1. orthorhombic BiNd3Te2 (Cmmm, No. 65): r2SCAN+rVV10 bulk modulus 62 GPa
2. D0a Pt3Nb: r2SCAN meta-GGA bulk modulus 271 GPa
3. monoclinic PHSF2 (P2_1/c, No. 14): r2SCAN+rVV10 bulk modulus 10 GPa
4. monoclinic SnNiNa2O4 (P2/m, No. 10): r2SCAN+U bulk modulus 116 GPa